First-principles data

At the r2SCAN on r2SCAN+rVV10 geometries level, reacted SOCl2 (split into ClOS (on Hf and O) and Cl (on Hf)) on bare m-HfO₂(1̄11) surface (coverage 0.76 per nm²) (remark: other products may be lower) shows an adsorbate-induced VL shift vs. the surface before adsorption of 0.16 eV.